* Al8 Ba1 Ca3 [Cm], neutral Ca self-interstitial (Ca_i), pure-element reservoirs, 36-atom supercell: DFT-HSE06 (remark: doubtful: it includes the strain energy of another functional's geometry) defect formation energy 4.05 eV
* La1 Mg1 Pd2 Zn1 [I-4m2], neutral Zn-on-Pd antisite (Zn_Pd), pure-element reservoirs, 25-atom supercell: MACE-MPA-0 (machine-learned potential) defect formation energy 1.02 eV
* Au1 Ba1 Mg1 [P-6m2], neutral Au-on-Mg antisite (Au_Mg), pure-element reservoirs, 24-atom supercell: DFT-r2SCAN defect formation energy -1.01 eV
* Mo4 S2 Se3 Te3 [P1], neutral Mo-site vacancy (V_Mo) (next to 2 S, 1 Se and 3 Te), pure-element reservoirs, 24-atom supercell: DFT-HSE06 (remark: doubtful: it includes the strain energy of another functional's geometry) defect formation energy 4.49 eV
* As4 Ga3 In2 P1 [Cm], neutral As-site vacancy (V_As) (next to 2 Ga and 2 In), pure-element reservoirs, 30-atom supercell: DFT-r2SCAN defect formation energy 2.90 eV
* Ba3 Ga4 Ru4 [I-42m], neutral Ru-site vacancy (V_Ru), pure-element reservoirs, 33-atom supercell: DFT-HSE06 (remark: doubtful: it includes the strain energy of another functional's geometry) defect formation energy 0.39 eV
* Al5 Rh4 Ti1 [P4/mmm], neutral Ti-site vacancy (V_Ti), pure-element reservoirs, 40-atom supercell: r2SCAN+SOC (remark: doubtful: it includes the strain energy of another functional's geometry) defect formation energy 2.21 eV
* Al5 Cd1 Ga5 O16 [Cm], neutral O-site vacancy (V_O) (site 8 of 12), pure-element reservoirs, 27-atom supercell: DFT-HSE06 defect formation energy 5.24 eV
* La4 P1 Sn1 Te2 [P2/m], neutral La-site vacancy (V_La) (next to 2 P, 1 Sn and 3 Te), pure-element reservoirs, 32-atom supercell: DFT-HSE06 (remark: doubtful: it includes the strain energy of another functional's geometry) defect formation energy 3.82 eV
* WMo3S2Se6 [Pm], neutral Se vacancy (site 1 of 6), 24-atom cell, from the pure elements: DFT (LDA) (remark: doubtful: it includes the strain energy of another functional's geometry) defect formation energy 3.24 eV
* Bi1 Ca1 Co1 La2 [P4/mmm], neutral La-site vacancy (V_La), pure-element reservoirs, 30-atom supercell: DFT-HSE06 (remark: doubtful: it includes the strain energy of another functional's geometry) defect formation energy 1.66 eV
* Ag1 Al2 Cu2 Pt3 [Pmmm], neutral Al-site vacancy (V_Al), pure-element reservoirs, 32-atom supercell: DFT-PBEsol defect formation energy 2.33 eV
* Al6BAs7 [R3m], neutral B vacancy, 56-atom cell, from the pure elements: DFT-PBEsol (remark: doubtful: the cell isn't fully relaxed) defect formation energy 0.19 eV
* F6 Pd1 Sr1 [R-3], neutral Pd-site vacancy (V_Pd), pure-element reservoirs, 32-atom supercell: r2SCAN+rVV10 defect formation energy 10.24 eV
* Ir1 Si1 Ti1 [Pnma], neutral Ti-on-Ir antisite (Ti_Ir), pure-element reservoirs, 24-atom supercell: PET-OMat-S (machine-learned potential) defect formation energy 1.34 eV
* Al1 Ga3 P2 Sb2 [C2], neutral Al-site vacancy (V_Al), pure-element reservoirs, 32-atom supercell: PET-OMat-S (machine-learned potential) defect formation energy 2.77 eV